Simulation summary

Calculations on the rhombohedral Ru$_3$PtAl$_4$(11$\bar{2}$0) surface (R$\bar{3}$m) (6.3 Å thick layer) with DFT-HSE06 yield a density of states within about 0.2 eV of the Fermi energy of 0.358 states/eV per atom. With HISS, we obtain for Hg2As3Br (C2/c) a computed E$_g$^dir of 2.087 eV.